Calculated properties

formula  space group  system  theory  remark  result
MgBe2N2  P-3m1, No. 164  (10-11) surface plane, film thickness 6.8 Å  HSE06  -  calculated band gap 3.74 eV
Zr2TiVN4  R3m, No. 160  (11-20) surface plane, film thickness 6.2 Å  HSE03  -  calculated band gap 0.00 eV
TaNbCu3Al3  P4mm, No. 99  neutral aluminum on the niobium site, 32 atoms per supercell  r2SCAN  -  density of states within about 0.4 eV of the Fermi level 0.445 states/eV per atom
A-lanthana  -  (10-11) surface plane, film thickness 11.8 Å  rSCAN  doubtful: it includes the strain energy of another functional's geometry  surface energy 1.33 J/m2